Calculated properties

[r2SCAN+rVV10] SrBe2N2 (I4/mcm), (001) surface: valence band maximum below the vacuum level = 1.29 eV
[HSE06+D3] Hg₅Bi₂Si₄F₃₆ (R3̄): ΔH_f = -2.37 eV per atom
[PBEsol] HfO2: monoclinic HfO2 with 4 O added, structure 067565: energy difference ΔE with respect to the starting configuration = -0.50 eV
[r²SCAN] BiPbKF₆ (P6̄): calculated density = 6.89 g/cm3, energy relative to competing phases = 10 meV per atom